{"compound": "SiF2(CH3)2_ads on molybdenum (110)", "method": "rev-vdW-DF2", "nearest-neighbour F_ads–Mo_surf distance [angstrom]": 2.44, "C–Si bond length in the adsorbate [angstrom]": 1.84, "largest Si-F bond length inside the adsorbate [angstrom]": 1.65}